Calculations on the hafnium zirconium silicide HfZr2Si2 (P4/mbm, No. 127) with r2SCAN meta-GGA yield a nearest neighbours (Si–Si) of 2.46 Å, a nearest neighbours (Zr–Si) of 2.75 Å and a nearest neighbours (Hf–Si) of 2.80 Å.
Calculations on YMgIr2Ga2 (P-3m1) with r2SCAN meta-GGA yield a nearest neighbours (Ir–Ga) of 2.51 Å, a nearest neighbours (Mg–Ir) of 2.75 Å and a nearest neighbours (Y–Ga) of 3.09 Å.
With r2SCAN+rVV10, we obtain for HgIn2I8 (C2/m) a nearest neighbours (In–I) of 2.69 Å and a nearest neighbours (Hg–I) of 2.99 Å.
Calculations on intermetallic Y6Zn5Sn (Cmmm, No. 65) with r2SCAN meta-GGA yield a nearest neighbours (Y–Zn) of 3.00 Å and a nearest neighbours (Y–Sn) of 3.15 Å.